First-principles data

Within r²SCAN+rVV10, the band of the Si-O stretch of OH bonded to Si (mixed with the bend of OH bonded to Si; motion of the slab's own bonds; 6 modes per cell) at the reacting site before the step O-H* + HfCp(NMe2)3 → O-Hf(C5H5)(NMe2)2* + HNMe2 on Q³ α-cristobalite SiO<sub>2</sub>(101) surface (4.9 SiOH nm⁻²) (1.6 nm² supercell) is found to have a mean bond length ⟨r⟩ of the stretching bonds of 1.630 angstrom, a bond-projected interatomic force constant in Cartesian coordinates of 26.3 eV/Å² and a fraction of the band's vibrational character from the assigned motion of 54 %.